* PdNiMg4La2 in Amm2: DFT-r2SCAN mean Bader charge on lanthanum atoms 1.09 e, mean Bader charge on magnesium atoms 0.93 e, mean Bader charge on nickel atoms -2.93 e, mean Bader charge on palladium atoms -2.99 e
* AuRb4OBr in I4mm: r2SCAN+rVV10 Rb 4p orbital occupancy per atom 6.0, band center ε_4p − E_VBM of occupied Rb states -11.82 eV, Au 5d orbital occupancy per atom 10, band center ε_5d − E_VBM of occupied Au states -3.62 eV, O 2p orbital occupancy per atom 5.4, band center ε_2p − E_VBM of occupied O states -0.62 eV